Calculated properties

* SnGe<sub>5</sub> (Cm): r²SCAN cell volume per atom 24.9 Å³/atom
* ordered AgIn<sub>0.5</sub>Ga<sub>0.5</sub>O<sub>2</sub> (P-3m1): PBEsol bulk modulus K 137 GPa
* Ag<sub>4</sub>SrSb<sub>2</sub> (R-3m), at the lattice parameters of Ag<sub>4</sub>SrAs<sub>2</sub>: r²SCAN (remark: without LO-TO splitting) highest phonon wavenumber at q = 0 (without LO–TO splitting) 180 cm⁻¹
* As<sub>4</sub>S<sub>3</sub>O (P1), under biaxial strain of +1.5% in the (001) plane: r2SCAN+D3(BJ) computed minimum direct band gap 0.684 eV
* TiFe<sub>2</sub>Cr (P4/mmm): MS0 (remark: doubtful) cell volume per atom 12.2 Å³/atom
* Pb4SeTe3 (Cmmm): GW (G₀W₀@r2SCAN) computed VBM–CBM gap 0.80 eV
* Au2POF5 (Imm2), on the lattice of Ag2POF5: SevenNet-0 (machine-learned potential) (remark: without LO-TO splitting) highest phonon wavenumber at q = 0 (without LO–TO splitting) 786 cm⁻¹
* ZrNbV<sub>4</sub> (F-43m), under uniaxial strain of -0.5% in the [111] direction: PET-OMAD-S (machine-learned potential) (remark: without LO-TO splitting) highest phonon wavenumber at q = 0 (without LO–TO splitting) 319 cm⁻¹
* Ir<sub>2</sub>CuAl (Fm-3m): PET-OMat-S (machine-learned potential) (remark: without LO-TO splitting) highest phonon wavenumber at q = 0 (without LO–TO splitting) 309 cm⁻¹
* PbMgSSe (C2/m): vdW-DF2 heat of formation -1.03 eV/atom
* Sr<sub>2</sub>MnO<sub>3</sub> (Immm): optB86b-vdW density of states N(E) averaged over approximately E<sub>F</sub> ± 0.4 eV 0.166 states/eV per atom, DOS spin polarization near E<sub>F</sub> -24.87 %, largest local magnetic moment (spin contribution) 3.126 μB
* MgYLa<sub>2</sub>O (P4/mmm): r²SCAN density of states N(E) averaged over approximately E<sub>F</sub> ± 0.2 eV 0.837 states/eV per atom, direction-averaged ω<sub>p</sub> 3.873 eV, unscreened plasma energy in the basal plane 3.866 eV, bare c-axis plasma frequency ω<sub>p</sub>,c 3.888 eV, direction-averaged ρλ 14.07 10⁻¹⁶ Ω m², bulk resistivity × MFP, basal plane 13.78 10⁻¹⁶ Ω m²
* BaGa4Si3 (P4/mmm): r²SCAN heat of formation -0.12 eV/atom
* BeCdPo<sub>2</sub> (Pmn2<sub>1</sub>): HSE06 heat of formation -0.26 eV/atom
* Nb2C (P-3m1), +2.4% biaxial strain in the (10-10) plane, other dimensions held: LAK computed VBM–CBM gap 0.00 eV; vs expt.: unstrained NbC0.5 (alloy, orthorhombic): band gap 0 eV (a metal, no gap)
* AgBiSCl<sub>2</sub> (Cmcm): r2SCANh computed VBM–CBM gap 1.92 eV
* CaSbS<sub>2</sub>Br (C2/m): PET-MAD-S 1.6+D3(BJ) (machine-learned potential) min. optical phonon freq. at Γ (imag. as negative) 26.46 cm⁻¹, directionally averaged lattice thermal conductivity κ<sub>L</sub> at 300 K 1.345 W m⁻¹ K⁻¹, Tr(κ<sub>L</sub>)/3 at 300 K with zero isotopic mass variance 1.350 W m⁻¹ K⁻¹
* InAl<sub>2</sub>BN<sub>4</sub> (P-42m), under uniaxial strain of +3.6% in the [001] direction: r²SCAN min. optical phonon freq. at Γ (imag. as negative) 210.8 cm⁻¹, directionally averaged lattice thermal conductivity κ<sub>L</sub> at 300 K 32.85 W m⁻¹ K⁻¹, phonon thermal conductivity κ<sub>ph</sub> in the plane normal to c at 300 K 34.92 W m⁻¹ K⁻¹, κ<sub>L</sub>,c(300 K) 28.70 W m⁻¹ K⁻¹, Tr(κ<sub>L</sub>)/3 at 300 K with zero isotopic mass variance 33.07 W m⁻¹ K⁻¹
* HfTi<sub>2</sub>Te<sub>3</sub>H<sub>6</sub> (Cm): r²SCAN heat of formation -0.46 eV/atom
* SrTiF6 (Fm-3m): LAK computed VBM–CBM gap 5.61 eV
* Ca<sub>2</sub>HgPb (Fm-3m), at the lattice parameters of Ca<sub>2</sub>HgGe: r²SCAN (remark: without LO-TO splitting) highest phonon wavenumber at q = 0 (without LO–TO splitting) 199 cm⁻¹
* Sr<sub>2</sub>MgAs<sub>2</sub> (Cmc2<sub>1</sub>): PBEsol cell volume per atom 28.0 Å³/atom
* LuSc<sub>2</sub>InN<sub>4</sub> (I4/mmm): r²SCAN cell volume per atom 12.3 Å³/atom
* Ta3NbNi2 (Fmm2): HSE06 heat of formation -0.20 eV/atom